First-principles data

Formula	Symmetry	Method	Magnetic moment [μB per atom]
Li11ZrAs5	Cm	r2SCAN	0.00